Simulation summary

H-terminated diamond(111), one H per top-layer C atom, etch step (*C)3CH + HCl(g) → (*C)3CCl + H2(g) (HCl replacing H), simulation box with 0.88 nm² in-plane area; r2SCAN+rVV10 (remark: not checked against measurements); reactant adsorption energy (negative if bound) -0.15 eV; energy of reaction for infinitely separated reactants and products 0.60 eV; ΔE_rxn from isolated reactants to adsorbed products (before desorption) 0.55 eV; desorption energy of the gas-phase product 0.05 eV
heavily Bi-doped diamond (Fd-3m, doping concentration 2.8 × 10²¹ cm⁻³, 1.56% of C lattice sites), periodic dopants in the neutral charge state, lattice vectors of the r2SCAN-relaxed undoped host, spin-orbit effects omitted; r²SCAN (remark: the same calculation in HSE06 missed its lab check; its carriers are neither clearly free nor bound); computed dopant-induced band-gap change ΔE_g between host-derived band edges -0.515 eV
amorphous HfO2 with 6.7 OH per nm², surface Hf atom (bonded to 6 O, and to Cl of the adsorbate; 3.1 Å below the adsorbate-free surface's top heavy atom) beside the adsorbed product of the step O-H* + TaCl5 → O-TaCl4* + HCl, coverage 0.84 per nm²; r2SCAN+rVV10 (remark: one small patch, and a learned potential made the glass; the product may have lower forms); d_min(Hf–O) 2.03 Å; largest bond length d(Hf–O) 2.22 Å; length of the Hf-Cl bond to the adsorbed species 2.81 Å
alpha-Al₂O₃ (space group R3̄c), silicon-for-aluminum substitution complexed with a chlorine-for-oxygen substitution (Si_{Al}–Cl_{O}), ground-state configuration in each charge state; HSE06 (remark: not checked against measurements); change in defect formation energy at -1.5% volumetric strain under hydrostatic deformation, charge state 0 459 meV; change in defect formation energy at +1.5% volumetric strain under hydrostatic deformation, charge state 0 -456 meV; ΔE_form (-2% biaxial strain, (001) plane, q = 0) 1011 meV; ΔE_form (+2% biaxial strain, (001) plane, q = 0) -1043 meV; strain-induced shift in formation energy for the lowest-energy defect orientation, uniaxial stress along [100], -1% strain, q = 0 150 meV; strain-induced shift in formation energy for the lowest-energy defect orientation, uniaxial stress along [100], +1% strain, q = 0 -212 meV